DFT results

When ZrPtGa(112) surface [Pnma] is calculated with r2SCAN, the γ<sub>surf</sub> is 1.7 J/m2.